A Fe_Ga-Zn_Ga pair in hexagonal GaN (charge 0, spin 2, about C1 symmetry, nucleus: Ga with 4 N at 1.94 to 1.96 Å, 3.2 Å from the atom with the most spin) was studied in PBEsol on HSE06 geometries, where its ⁶⁹Ga quadrupolar coupling constant CQ equals 8.09 MHz and its N↑ − N↓ in the atom's Voronoi cell equals 0.019 electrons.
A Li_Ga-Si_Ga pair in monoclinic Ga2O3 (charge +1, spin 1, on the Ga site with 4 O at a mean 1.84 Å and the Ga site with 4 O at a mean 1.84 Å, about C1 symmetry, nucleus: Ga with 4 O at 1.82 to 1.90 Å, 3.52 Å from the atom with the most spin) was studied in hybrid DFT (HSE06), where its ⁶⁹Ga quadrupolar coupling constant CQ equals -24.3 MHz, its asymmetry parameter of the electric-field-gradient (EFG) tensor equals 0.87, its N↑ − N↓ in the atom's Voronoi cell equals -0.006 electrons, its local s-channel spin population (PAW-sphere projection) equals -0.005 electrons, its net p-electron spin within the atom's projector augmented-wave sphere equals -0.010 electrons and its d-projected spin magnetization within the atom's PAW sphere equals 0.005 electrons.